Computed values

(110)-oriented BiF3 surface [Cmcm, #63], 13.7 Å film / DFT-PBEsol / calculated smallest direct gap: 4.726 eV
Li2HfCl6, 2D sheet / DFT-PBEsol / EA: 3.80 eV
Ca2NiTe4O10Cl2 [P-1], neutral Te vacancy (3-fold site), 38-atom cell / DFT (r2SCAN) / calculated widest gap in the density of states around EF: 1.013 eV / calculated E_LUMO − E_HOMO: 0.467 eV
BaPd4B [Pnma] / DFT (r2SCAN) / a-axis length: 6.141 Å / lattice constant b: 5.639 Å / unit-cell parameter c: 12.06 Å / ρ: 9.123 g/cm³ / mean NN distance: 2.294 Å / shortest interatomic distance: 2.087 Å